Computed values

When C₂H₆N₁₀S₂ (P1̄, triclinic) is calculated with rVV10, the mean atomic volume is 10.6 Å³/atom. We ran PET-OMat-S (machine-learned potential) on V₃NbAl₂N₂ (P3m1, trigonal) (+3% isotropic strain within the (112̄0) plane) and found that its mean atomic volume is 13.0 Å³/atom. When Ba3Sc2HfO9 (P-3m1) (+0.5% biaxial strain in the (0001) plane) is calculated with DFT (r2SCAN), the mean atomic volume is 14.7 Å³/atom. When NbPdSi (Pnma) (-1% uniaxial strain along [100]) is calculated with HISS, the mean atomic volume is 14.8 Å³/atom. When Ru₂AgSn₄ (R3̄m, rhombohedral) is calculated with DFT (PBEsol), the mean atomic volume is 20.8 Å³/atom. When Zr₂Au₄Cd₃ (P3̄m1, trigonal) is calculated with DFT (PBEsol), the mean atomic volume is 18.8 Å³/atom. When In₂Ti₂Al₃Sb₇ (R3m, rhombohedral) is calculated with PET-OMat-S (machine-learned potential), the mean atomic volume is 30.3 Å³/atom. We ran DFT (r2SCAN) on LaPdZn (Pnma, orthorhombic) (ε_[001] = +2%, uniaxial) and found that its mean atomic volume is 21.6 Å³/atom. When V₆MoFe (Pm3̄, cubic) is calculated with DFT (r2SCAN), the mean atomic volume is 13.2 Å³/atom. When Si2C3 (Imma) (+1.6% biaxial strain in the (010) plane) is calculated with HSE06+D3(BJ), the mean atomic volume is 10.6 Å³/atom. We ran rigid-ion Morse (force field) on Ca₂Sc₂O₅ (P4/mmm, tetragonal) and found that its mean atomic volume is 13.9 Å³/atom. When Sc₂S₂Se (R3m, rhombohedral) is calculated with r²SCAN+D3(BJ), the mean atomic volume is 22.0 Å³/atom.